Computed values

Task: estimate the B2GP-PLYP-D3(BJ)//ωB97X-D3(BJ) result for the gas-phase DI process e⁻ + Sc(SH)$_2$ → 2e⁻ + Sc(SH)⁺ + SH (remark: not checked against measurements).
Answer: thermodynamic threshold energy at 0 K 10.20 eV

Task: estimate the r2SCAN+rVV10//rev-vdW-DF2 result for the reaction Si3H8* → SiH3SiH2SiH2* + H* on Si-terminated tetragonal MoSi2(112) (remark: the same calculation in rev-vdW-DF2 missed its lab check).
Answer: E$_a$ from the adsorbed reactant 0.32 eV and E$_{TS}$ − E(gas-phase reactant) -0.21 eV

Q: What does rev-vdW-DF2 give for the formation of NH$_2$* and OH* from NH$_3$* and O* on the (001) facet of β-Mo$_2$N terminated by both molybdenum and nitrogen (remark: this method missed its lab check; the program warned about an electronic state; a lower minimum lies just before the saddle)?
A: The E$_a$ relative to separately adsorbed reactants is 0.20 eV.

Q: What does r2SCAN+rVV10 give for the reaction [C6H5N]H* + SiH3(NiPr2) → [C6H5N]SiH3* + HNiPr2 (SiH3(NiPr2) = (diisopropylamino)silane) at a full inhibitor layer of aniline (bound by aniline → C6H6N* + ½ H2; 2.6 per nm²) on clean Mo(110) (supercell area of 1.54 nm²) (remark: an unconfirmed saddle)?
A: The min of the two reacting H-N distances at the TS is 1.03 Å, the longer forming-or-breaking H-N distance at the TS is 2.49 Å, the min of the two reacting Si-N distances at the TS is 1.91 Å and the longer forming-or-breaking Si-N distance at the TS is 2.47 Å.

Task: estimate the r2SCAN+rVV10 result for a C atom (in C2H7GaN; bonded to 2 H, C and Ga) of the adsorbed product of the step N-GaEt2* + NH3 → N-GaEt(NH2)* + C2H6 (earlier: GaEt3 binds at N-H and loses Et as C2H6) on β-Si$_3$N$_4$ (0001) facet functionalized with NH$_2$ at 6.0/nm² and NH at 6.0/nm² (areal coverage of 0.67 per square nanometer) (remark: the product may have lower forms).
Answer: bond length d(C-H) 1.10 Å, carbon–carbon bond length 1.53 Å, bond length d(C-Ga) 2.00 Å and Δz above the uppermost heavy atom of the adsorbate-free surface 2.0 Å

Task: estimate the optB88-vdW//r2SCAN+rVV10 result for the reaction [C4H9S]* + MoO2Cl2 → Cl* + [C4H9S]MoO2Cl at a full inhibitor layer of butanethiol (bound by BuSH → C4H9S* + ½ H2; 6.1 per nm²) on clean Cu(111) (supercell area of 1.48 nm²) (remark: not checked against measurements; a lower path may exist; from a constrained structure, not a true saddle).
Answer: E$_{TS}$ − E(separated reactants) 1.68 eV and activation energy from the adsorbed state 2.33 eV

Task: estimate the HSE06 on r2SCAN geometries result for an O atom (bonded to 1 In and 3 Zn; to 3 Zn without the defect; 3.23 Å from the defect) at interstitial H (charge -1; as a hydroxyl; nearest metals Zn at 2.3 Å, Zn at 2.4 Å, Zn at 2.8 Å, Zn at 2.8 Å and In at 2.8 Å) in amorphous 5:1:6 indium-gallium-zinc oxide (remark: such values missed their lab check; a learned potential made the glass; it may ionize in a larger cell; metals trap two of the electrons, and in HSE06 such forms are almost never as stable as charge +1; includes a lasting rearrangement of the glass).
Answer: C_Q (e²qQ/h) of ¹⁷O -2.07 MHz

Q: What does r2SCAN ΔSCF give for the H$_\text{i}$–Mg$_\text{Hf}$ pair in monoclinic HfO$_2$ (space group P2$_1$/c) (charge -1, atom: O with 1 H at 0.99 Å, 2 Hf at 2.13 to 2.23 Å and 1 Mg at 2.25 Å, 1.0 Å from the defect) (remark: such values missed their lab check)?
A: The O 1s core-level shift relative to the same site in the perfect crystal is 1.30 eV, the ΔE$_B$(O 1s) relative to the perfect-crystal O site average is 1.05 eV, the initial-state component of the oxygen 1s XPS chemical shift, referenced to the same crystallographic site in the defect-free host is 0.63 eV and the ΔE$_B$(O 1s) due to final-state effects (vs. the same site in the pristine host) is 0.67 eV.

Q: What does PBEsol + Boltzmann transport with a constant relaxation time give for C49 HfGe$_2$ (r2SCAN-relaxed structure, c < a < b) (remark: the same calculation in r2SCAN missed its lab check on Hall coefficients for a constant mean free path; so anisotropic that a polycrystal's value can lie far from the mean)?
A: The ordinary low-field Hall coefficient R$_H$ for B ∥ a at 295 K (negative for electrons) is -22.3 ×10⁻¹⁰ m³/C, the ordinary R$_H$ at 295 K (H ∥ b, low-field limit, negative if electron-like) is -3.33 ×10⁻¹⁰ m³/C, the ordinary Hall coefficient R$_0$ in the low-field limit (T = 295 K, H ∥ c, negative for electrons) is -24.7 ×10⁻¹⁰ m³/C and the low-field ordinary Hall constant at 295 K, averaged over field directions (positive if hole-like) is -16.8 ×10⁻¹⁰ m³/C.

Q: What does ωB97X-D3(BJ) give for gaseous TeF⁺ (triplet, cation of: tellurium monofluoride)?
A: The d(Te–F) is 1.833 Å.

Q: What does r2SCAN-D4//ωB97X-D3(BJ) give for the gas-phase dissociative ionization e⁻ + Co(allyl)(CO) → Co(allyl)⁺ + CO + 2 e⁻ (remark: not checked against measurements)?
A: The thermodynamic threshold energy at 0 K is 9.01 eV.

Q: What does B3LYP-D4/C-PCM with no outer waters give for aqueous [Co(NH3)5(H2O)]³⁺ (octahedral, singlet)?
A: The shortest bond length from Co to ammonia is 1.938 Å, the longest bond length from Co to ammonia is 1.971 Å and the Co–OH2 bond length is 1.992 Å.